Computed values

Formula & System & Theory & Remark & Quadrupole coupling C_Q of ¹⁷O [MHz] & Field-gradient asymmetry η \\
\hline
amorphous mixed oxide of indium, gallium and zinc in the atomic proportions 1:4:1 & O atom (bonded to 2 Ga and 1 Zn at 1.83 to 2.01 Å), defect-free, quenched sample 2 & r2SCAN & such values missed their lab check; a learned potential made the glass; the sign means little, as η is near 1 & -3.67 & 0.93 \\